DFT results

CH3OH adsorbed on Ni-terminated δ-Ni2Si(100) (axes b < a < c) by detailed balance with unit sticking on r²SCAN+rVV10//rev-vdW-DF2 (remark: the same calculation in rev-vdW-DF2 missed its lab check on binding energies) → log10 of the desorption rate constant in s⁻¹ at 200 °C 6.2, log10 of the desorption rate constant in s⁻¹ at 300 °C 7.8, log10 of the desorption rate constant in s⁻¹ at 400 °C 9.0
MoI3/MoSi2(110) (tetragonal phase, Mo/Si-terminated) by detailed balance with unit sticking on optB88-vdW//rev-vdW-DF2 (remark: the same calculation in rev-vdW-DF2 missed its lab check on binding energies) → log10 of the desorption rate constant in s⁻¹ at 200 °C -40.7, log10 of the desorption rate constant in s⁻¹ at 300 °C -30.4, log10 of the desorption rate constant in s⁻¹ at 400 °C -23.2
CH2CHCHCO adsorbed on Ru(0001) by detailed balance with unit sticking on rev-vdW-DF2 (remark: this method missed its lab check on binding energies) → log10 of the desorption rate constant in s⁻¹ at 200 °C -15.8, log10 of the desorption rate constant in s⁻¹ at 300 °C -9.7, log10 of the desorption rate constant in s⁻¹ at 400 °C -5.5
SiHCl3* on Si-terminated C54-TiSi2(111) by detailed balance with unit sticking on rev-vdW-DF2 (remark: this method missed its lab check on binding energies; an adsorbed state has a lower form, perhaps behind a barrier; a pose with a barely broken bond is lower; some starts fell apart, so it may be short-lived) → log10 of the desorption rate constant in s⁻¹ at 200 °C 12.6, log10 of the desorption rate constant in s⁻¹ at 300 °C 13.1, log10 of the desorption rate constant in s⁻¹ at 400 °C 13.4
SiI3OC(CH3)(CHC(CH3)(O)) on CoSi2(110), mixed Co/Si termination by detailed balance with unit sticking on r²SCAN+rVV10//rev-vdW-DF2 (remark: the same calculation in rev-vdW-DF2 missed its lab check on binding energies; a lower, chelated state may have been missed) → log10 of the desorption rate constant in s⁻¹ at 200 °C -6.6, log10 of the desorption rate constant in s⁻¹ at 300 °C -1.9, log10 of the desorption rate constant in s⁻¹ at 400 °C 1.4
SiBr3CH3 adsorbed on Si-terminated Mo3Si(110) by detailed balance with unit sticking on optB88-vdW//rev-vdW-DF2 (remark: the same calculation in rev-vdW-DF2 missed its lab check on binding energies; an adsorbed state has a lower form, perhaps behind a barrier) → log10 of the desorption rate constant in s⁻¹ at 200 °C 9.7, log10 of the desorption rate constant in s⁻¹ at 300 °C 10.9, log10 of the desorption rate constant in s⁻¹ at 400 °C 11.7
AlBrI2 surface species on an Al3Ti(110) slab with aluminum termination by detailed balance with unit sticking on r²SCAN+rVV10//rev-vdW-DF2 (remark: the same calculation in rev-vdW-DF2 missed its lab check on binding energies) → log10 of the desorption rate constant in s⁻¹ at 200 °C -7.5, log10 of the desorption rate constant in s⁻¹ at 300 °C -3.2, log10 of the desorption rate constant in s⁻¹ at 400 °C -0.2
AlClF2 adsorbed on the Al/Co-terminated CoAl(110) surface by detailed balance with unit sticking on rev-vdW-DF2 (remark: this method missed its lab check on binding energies) → log10 of the desorption rate constant in s⁻¹ at 200 °C -3.6, log10 of the desorption rate constant in s⁻¹ at 300 °C -0.1, log10 of the desorption rate constant in s⁻¹ at 400 °C 2.4
CH3C(CH2)CH3/Mo(321) adsorption system by detailed balance with unit sticking on RPBE//rev-vdW-DF2 (remark: the same calculation in rev-vdW-DF2 missed its lab check on binding energies) → log10 of the desorption rate constant in s⁻¹ at 200 °C 8.8, log10 of the desorption rate constant in s⁻¹ at 300 °C 10.2, log10 of the desorption rate constant in s⁻¹ at 400 °C 11.1
IrCl(CO)3 adsorbed on Al/Ir-terminated IrAl(110) by detailed balance with unit sticking on r²SCAN+rVV10//rev-vdW-DF2 (remark: the same calculation in rev-vdW-DF2 missed its lab check on binding energies; some starts fell apart, so it may be short-lived) → log10 of the desorption rate constant in s⁻¹ at 200 °C -17.7, log10 of the desorption rate constant in s⁻¹ at 300 °C -11.4, log10 of the desorption rate constant in s⁻¹ at 400 °C -6.9
HI adsorbed on Al/Rh-terminated RhAl(110) by detailed balance with unit sticking on optB88-vdW//rev-vdW-DF2 (remark: the same calculation in rev-vdW-DF2 missed its lab check on binding energies; some starts fell apart, so it may be short-lived) → log10 of the desorption rate constant in s⁻¹ at 200 °C 8.5, log10 of the desorption rate constant in s⁻¹ at 300 °C 9.5, log10 of the desorption rate constant in s⁻¹ at 400 °C 10.2
Al(CH3)2Cp adsorbed on Al/Ni-terminated NiAl(110) by detailed balance with unit sticking on r²SCAN+rVV10//rev-vdW-DF2 (remark: the same calculation in rev-vdW-DF2 missed its lab check on binding energies) → log10 of the desorption rate constant in s⁻¹ at 200 °C 2.0, log10 of the desorption rate constant in s⁻¹ at 300 °C 5.0, log10 of the desorption rate constant in s⁻¹ at 400 °C 7.0
BH2F/Rh(111) adsorption system by detailed balance with unit sticking on optB88-vdW//rev-vdW-DF2 (remark: the same calculation in rev-vdW-DF2 missed its lab check on binding energies; some starts fell apart, so it may be short-lived) → log10 of the desorption rate constant in s⁻¹ at 200 °C 12.4, log10 of the desorption rate constant in s⁻¹ at 300 °C 12.4, log10 of the desorption rate constant in s⁻¹ at 400 °C 12.4
CH3/γ-TiAl(110) (Al-terminated) by detailed balance with unit sticking on rev-vdW-DF2 (remark: this method missed its lab check on binding energies) → log10 of the desorption rate constant in s⁻¹ at 200 °C -3.5, log10 of the desorption rate constant in s⁻¹ at 300 °C -0.3, log10 of the desorption rate constant in s⁻¹ at 400 °C 2.0
atomic I adsorbed on Mo/N-terminated β-Mo2N(001) by detailed balance with unit sticking on RPBE//rev-vdW-DF2 (remark: the same calculation in rev-vdW-DF2 missed its lab check on binding energies) → log10 of the desorption rate constant in s⁻¹ at 200 °C -18.2, log10 of the desorption rate constant in s⁻¹ at 300 °C -12.6, log10 of the desorption rate constant in s⁻¹ at 400 °C -8.7
CH3NC(CH3)NCH2 adsorbed on the Ni/Si-terminated NiSi(111) surface by detailed balance with unit sticking on RPBE//rev-vdW-DF2 (remark: the same calculation in rev-vdW-DF2 missed its lab check on binding energies) → log10 of the desorption rate constant in s⁻¹ at 200 °C 1.1, log10 of the desorption rate constant in s⁻¹ at 300 °C 4.3, log10 of the desorption rate constant in s⁻¹ at 400 °C 6.6
Si(CH3)3(OC(CH3)(CHC(CH3)(O))) on Co(0001) by detailed balance with unit sticking on r²SCAN+rVV10//rev-vdW-DF2 (remark: the same calculation in rev-vdW-DF2 missed its lab check on binding energies) → log10 of the desorption rate constant in s⁻¹ at 200 °C -3.4, log10 of the desorption rate constant in s⁻¹ at 300 °C 0.8, log10 of the desorption rate constant in s⁻¹ at 400 °C 3.8
SiCl3N(CH3)2 surface species on a NiSi2(111) slab with silicon termination by detailed balance with unit sticking on optB88-vdW//rev-vdW-DF2 (remark: the same calculation in rev-vdW-DF2 missed its lab check on binding energies) → log10 of the desorption rate constant in s⁻¹ at 200 °C 10.2, log10 of the desorption rate constant in s⁻¹ at 300 °C 11.4, log10 of the desorption rate constant in s⁻¹ at 400 °C 12.2
CH3Cl surface species on an Al3Ta(110) slab with aluminum termination by detailed balance with unit sticking on rev-vdW-DF2 (remark: this method missed its lab check on binding energies) → log10 of the desorption rate constant in s⁻¹ at 200 °C 11.4, log10 of the desorption rate constant in s⁻¹ at 300 °C 11.8, log10 of the desorption rate constant in s⁻¹ at 400 °C 12.1
surface-bound W(CH3)6 on silicon-terminated tetragonal WSi2(112) by detailed balance with unit sticking on r²SCAN+rVV10//rev-vdW-DF2 (remark: the same calculation in rev-vdW-DF2 missed its lab check on binding energies) → log10 of the desorption rate constant in s⁻¹ at 200 °C 10.7, log10 of the desorption rate constant in s⁻¹ at 300 °C 11.6, log10 of the desorption rate constant in s⁻¹ at 400 °C 12.3
AlCp adsorbed on Al-terminated θ-CuAl2(001) by detailed balance with unit sticking on rev-vdW-DF2 (remark: this method missed its lab check on binding energies) → log10 of the desorption rate constant in s⁻¹ at 200 °C 2.9, log10 of the desorption rate constant in s⁻¹ at 300 °C 5.1, log10 of the desorption rate constant in s⁻¹ at 400 °C 6.6
CH2CF2/Ir(111) adsorption system by detailed balance with unit sticking on r²SCAN+rVV10//rev-vdW-DF2 (remark: the same calculation in rev-vdW-DF2 missed its lab check on binding energies) → log10 of the desorption rate constant in s⁻¹ at 200 °C -0.4, log10 of the desorption rate constant in s⁻¹ at 300 °C 2.6, log10 of the desorption rate constant in s⁻¹ at 400 °C 4.8
NbBr4 surface species on a NbSi2(10-12) slab with silicon termination by detailed balance with unit sticking on optB88-vdW//rev-vdW-DF2 (remark: the same calculation in rev-vdW-DF2 missed its lab check on binding energies) → log10 of the desorption rate constant in s⁻¹ at 200 °C -14.2, log10 of the desorption rate constant in s⁻¹ at 300 °C -8.5, log10 of the desorption rate constant in s⁻¹ at 400 °C -4.6
CH3F adsorbed on Si-terminated MnP-type RhSi(011) (axes b < a < c) by detailed balance with unit sticking on optB88-vdW//rev-vdW-DF2 (remark: the same calculation in rev-vdW-DF2 missed its lab check on binding energies) → log10 of the desorption rate constant in s⁻¹ at 200 °C 11.3, log10 of the desorption rate constant in s⁻¹ at 300 °C 11.8, log10 of the desorption rate constant in s⁻¹ at 400 °C 12.1
atomic Br on the mixed N/Ti-terminated TiN(100) surface by detailed balance with unit sticking on rev-vdW-DF2 (remark: this method missed its lab check on binding energies) → log10 of the desorption rate constant in s⁻¹ at 200 °C -22.9, log10 of the desorption rate constant in s⁻¹ at 300 °C -16.5, log10 of the desorption rate constant in s⁻¹ at 400 °C -12.0